Calculated properties

| Crystal | System | Theory | Remark | Eb (positive if bound) vs. interstitial F 5.8 Å into amorphous In2O3, EF at the valence band maximum of amorphous In2O3 [eV] | Energy to release F to an interstitial site 5.8 Å into amorphous In2O3, Fermi level at mid-gap of amorphous In2O3 [eV] | Eb (positive if bound) vs. interstitial F 5.8 Å into amorphous In2O3, EF at the conduction band minimum of amorphous In2O3 [eV] |
|---|---|---|---|---|---|---|
| O-site C with added F close to the a-HfO2/a-In2O3 interface | 6.4 Å into the amorphous In2O3 from interface 1 | HSE | one site in one model; includes a wider rearrangement of the stack; an unsure charge correction; not checked against measurements | -4.42 | -2.38 | -1.77 |